Computed values

We ran DFT-r2SCAN on BaPd4P2 (Cmmm) and found that its interband ε2 (0.5 eV) is 54, its interband ε2 (0.75 eV) is 31, its interband ε2 (1 eV) is 24, its interband ε2 (1.25 eV) is 16, its interband ε2 (1.5 eV) is 12 and its interband ε2 (2 eV) is 12.
When CuPt4Zn5 (P4/mmm, tetragonal) is calculated with DFT-r2SCAN, the elastic constant (C11) is 283 GPa, the elastic constant (C12) is 112 GPa, the elastic constant (C13) is 162 GPa, the elastic constant (C33) is 192 GPa, the elastic constant (C44) is 88.3 GPa and the elastic constant (C66) is 66.4 GPa.
We ran r²SCAN+SOC on Ba3P2S8 (R-3m, rhombohedral) and found that its valence spin splitting is 0.00 meV, its valence spin splitting coefficient α is 0.00 eV Å, its conduction spin splitting is 0.00 meV and its conduction spin splitting coefficient α is 0.00 eV Å.
When O24PSi5YZr5 (C222, orthorhombic) is calculated with DFT-r2SCAN, the nearest neighbours (P–O) is 1.54 Å, the nearest neighbours (Si–O) is 1.62 Å, the nearest neighbours (Zr–O) is 2.12 Å and the nearest neighbours (Y–O) is 2.24 Å.